First-principles data

| Formula | Method | Remark | Hopping rate per path along the step edge, at its foot, at 25 °C [s⁻¹] | Hopping rate per path along the step edge, at its foot, at 100 °C [s⁻¹] | Hopping rate per path along the step edge, at its foot, at 250 °C [s⁻¹] | Hopping rate per path along the step edge, at its foot, at 400 °C [s⁻¹] |
|---|---|---|---|---|---|---|
| single adatom of Ta at a step of type A (square microfacet) on Hf(0001) | transition-state theory on r2SCAN+rVV10 with PBEsol's prefactor | this method missed its lab check on barriers; functionals disagree on its spin; the slab's magnetism may be an artefact | 0.21 | 90 | 91000 | 4.2e+06 |
| single adatom of W at a step of type A (square microfacet) on Re(0001) | transition-state theory on RPBE with r2SCAN+rVV10's prefactor | the same calculation in r2SCAN+rVV10 missed its lab check on barriers | 0.017 | 13 | 23000 | 1.4e+06 |